Formula  System  Method  Remark  Band composition (share of the assigned motion) [%]
(-111) facet of monoclinic HfO2 hydroxylated to 2.3 terminal and 2.3 bridging OH sites per nm²  band of the skeletal bend at C bonded to two C and N (mixed with the bend of CH bonded to two C; the highest in wavenumber of 4 such; one mode per cell) at the reacting site after the step OH* + aniline → NHPh* + H2O, cell covering 1.3 square nanometres  r2SCAN+rVV10  the product may have lower forms  50
Q³ α-cristobalite SiO2(101) surface (4.9 SiOH nm⁻²)  band of the wag of SiH2 bonded to I and O (mixed with the bend of OH bonded to Si; one mode per cell) at the reacting site before the step O-SiH2I* + H2O → O-SiH2(OH)* + HI (earlier: SiH2I2 binds at O-H and loses I as HI), cell covering 1.6 square nanometres  r2SCAN+rVV10  -  64
H/Si(001)-(2×1) (fully covered apart from the reacting sites)  band of the rock of CH3 bonded to Si (mixed with the wag of SiH2 bonded to C and Ge; Si-C stretch of CH3 bonded to Si; the lower in wavenumber of 2 such; one mode per cell) at the reacting site after the step SiH3CH3(g) → SiH2CH3* + H* (at the two atoms of one dimer (bare Ge and bare Ge)), cell covering 2.4 square nanometres  r2SCAN+rVV10  the product may have lower forms  41
β-Si3N4(0001) with 6.0 NH2 and 6.0 NH per nm²  band of the antisymmetric deformation of CH3 bonded to N (4 modes per cell) at the reacting site after the step N-H* + SiMe3(NMe2) → N-SiMe2(NMe2)* + CH4, 1.5 nm² cell  r2SCAN+rVV10  the product may have lower forms  77